DFT results

The (11-20) surface plane of vanadium digermanide [P6<sub>2</sub>22] (4.0 Å thick) was studied in HSE06, where its computed VBM–CBM gap equals 0.00 eV.
Within mBEEF, the (110) surface of MgZr2Pt [P4mm] (4.7 Å film) is found to have a computed VBM–CBM gap of 0.00 eV.
The (110) surface plane of CrTaC<sub>2</sub> [P4/mmm] (6.5 Å thick) was studied in v2-sregTM, where its computed VBM–CBM gap equals 0.00 eV.
A (010)-oriented slab of Ta<sub>3</sub>Mo<sub>2</sub>Rh (roughly 13 Å in thickness, corresponding to a {110} face of the cubic parent) was studied in PBEsol, where its computed VBM–CBM gap equals 0.00 eV.
The (010) surface plane of Ti<sub>2</sub>TaMo<sub>6</sub> [C2/m] (19.8 Å thick) was studied in r2SCAN, where its computed VBM–CBM gap equals 0.00 eV.
The (100) surface plane of Ni<sub>5</sub>Ge [Cmmm] (7.1 Å thick) was studied in v2-sregTM, where its computed VBM–CBM gap equals 0.00 eV.
The (100) surface plane of Ag<sub>2</sub>AsSe<sub>3</sub> [Imm2] (9.1 Å thick) was studied in MS0, where its computed VBM–CBM gap equals 0.78 eV.
An atomically thin sheet of rhombohedral SnTiHfS₆ [R3, No. 146] (2 layers) was studied in HSE06+D3(BJ) (remark: doubtful: the cells may differ in a second way, such as a distortion that only some of them made, so their differences needn't come from the stated change), where its computed VBM–CBM gap equals 1.34 eV.